First-principles data

rubidium chloride (100)/tetragonal hafnium oxide (001) heterointerface | r²SCAN+rVV10 with HSE06 band edges | VBO (RbCl relative to HfO2) 0.44 eV | CBO (RbCl relative to HfO2) 0.43 eV